Calculated properties

crystal, case, method, remark, QCC C_Q for Zn-67 [MHz], asymmetry parameter η of the electric field gradient tensor
a-InGaZnO4 (cooling rate 3 K/ps), "Zn atom (bonded to 4 O; 3.58 Å from the defect) at an O vacancy holding two H (charge +2; as one H on metal and a hydroxyl; the missing O was bonded to 2 In and 1 Ga; nearest metals Ga at 1.9 Å, In at 2.0 Å, In at 2.3 Å, Ga at 3.3 Å and Zn at 3.6 Å)", r²SCAN, such values missed their lab check; a learned potential made the glass, 30.7, 0.88